Calculated properties

We ran r²SCAN on YRhPd₄ [Cmmm] and found that its formation energy is -0.5 eV per atom. When C12H12DyNaO12 [C2221] is calculated with r2SCAN+rVV10, the formation energy is -1.0 eV per atom. We ran r²SCAN on Mg₃Rh₄B₂ [P2/m] and found that its formation energy is -0.6 eV per atom. When ReP2H8Br6 [Fm-3m] is calculated with r2SCAN+rVV10, the formation energy is -0.3 eV per atom. When Zr₃RhIr₂Zn₃ [P6̄2m] is calculated with r²SCAN, the formation energy is -0.7 eV per atom. We ran r²SCAN on Rb₃Hg₂F₇ [I4/mmm] and found that its formation energy is -2.3 eV per atom. We ran r²SCAN on Ca2IrPt3Ga4 [P-4m2] and found that its formation energy is -0.9 eV per atom. When CaRhAl [Pbcm] is calculated with r²SCAN, the formation energy is -0.7 eV per atom. When SmPd3S4 [Pm-3n] is calculated with r²SCAN, the formation energy is -1.1 eV per atom. When Sc₂VAuN [P4/mmm] is calculated with r²SCAN, the formation energy is -1.2 eV per atom. When Na6O(PO4)Br [F-43m] is calculated with r²SCAN, the formation energy is -2.0 eV per atom. We ran r2SCAN+U on MnFeSbO₆ [P4₂nm] and found that its formation energy is -1.7 eV per atom.